MoSi2 (moly disilicide) (space group I4/mmm, No. 139), iron substituting for silicon by r2SCAN + defect scattering theory (remark: not checked against measurements; only the initial slope, as a whole at.% may add far less; may not be converged with the cell's size; the functionals differ widely) => orientationally averaged specific residual resistivity (dilute limit) 29.6 μΩ cm per at.%, specific residual resistivity along the a axis (dilute limit) 26.5 μΩ cm per at.%, c-axis residual resistivity per atomic percent in the dilute limit 35.8 μΩ cm per at.%
ScSi (scandium monosilicide) (space group Cmcm, No. 63), nitrogen interstitial by LAK + defect scattering theory (remark: not checked against measurements) => orientationally averaged specific residual resistivity (dilute limit) 31.2 μΩ cm per at.%
Mo3Al (space group Pm-3n), Ni on Al's site by r2SCAN + defect scattering theory (remark: not checked against measurements) => residual resistivity per atomic percent in the dilute limit 14.5 μΩ cm per at.%
Ta2Si (ditantalum silicide) (space group I4/mcm, No. 140), carbon interstitial by LAK + defect scattering theory (remark: not checked against measurements; spin-orbit coupling would change it) => orientationally averaged specific residual resistivity (dilute limit) 32.4 μΩ cm per at.%
W (wolfram) (space group Im-3m, No. 229), fluorine interstitial by RPBE + defect scattering theory (remark: spin-orbit coupling would change it) => residual resistivity per atomic percent in the dilute limit 10.0 μΩ cm per at.%
Ru (space group P63/mmc), interstitial F by r2SCAN + defect scattering theory => orientationally averaged specific residual resistivity (dilute limit) 7.92 μΩ cm per at.%, specific residual resistivity along the a axis (dilute limit) 8.79 μΩ cm per at.%, c-axis residual resistivity per atomic percent in the dilute limit 6.18 μΩ cm per at.%
Mo3Si (space group Pm-3n), Mo vacancy by PBEsol + defect scattering theory (remark: not checked against measurements) => residual resistivity per atomic percent in the dilute limit 22.3 μΩ cm per at.%
Ag (space group Fm-3m), Cu on Ag's site by RPBE + defect scattering theory => residual resistivity per atomic percent in the dilute limit 0.056 μΩ cm per at.%